DFT results

cubic Sr2FeZnO6 (#225), at 9 GPa by SCAN -> N(E) within ~0.2 eV of EF 0.407 states/eV per atom, spin polarization near the Fermi level -90.35 %, maximum atom-resolved spin moment 2.346 Bohr magnetons
Co4Ga3Ge (R-3m) by r²SCAN -> N(E) within ~0.2 eV of EF 0.369 states/eV per atom, spin polarization near the Fermi level 29.37 %, Hill shear modulus 80.90 GPa, Hill-averaged Young's modulus 212.3 GPa, elastic stiffness constant C11 309.5 GPa, elastic stiffness constant C12 137.4 GPa
rhombohedral BaMgZn2 (#160), -2% axial strain in the [0001] direction by HSE -> N(E) within ~0.2 eV of EF 0.529 states/eV per atom, average vF 4.943 10⁵ m/s, uniaxial tensile stress (negative in compression) -0.855 GPa
orthorhombic PdPtNi4B2 (#38), ε_biax = +1.6% in the (001) plane by optB88-vdW -> N(E) within ~0.2 eV of EF 0.656 states/eV per atom